r²SCAN+rVV10 run on short-circuited W(110)/Hf0.5Zr0.5O2(001)/W(110) capacitor with a polar Pca2_1 film, 8 cation planes thick, ordered alloy, bcc W strained to fit the film, abrupt single-domain model, polarization counted from cubic fluorite, polarized from bottom to top, with one added H atom in the top electrode, one per 79 Å², neutral cell (remark: not checked against measurements) finished: post-relaxation distance from the extra H to its nearest W = 1.88 angstrom